Simulation summary

slab model of the orthorhombic Pca21 ZrO2 (010) surface (free-standing, 6 cation layers), polarization along c, HF adsorbed on both sides, 1 per side per 27 Å² surface cell; r²SCAN on r²SCAN+rVV10 geometries (remark: not checked against measurements; sensitive to the arrangement of H); magnitude of the difference between its faces' vacuum levels: 0.00 eV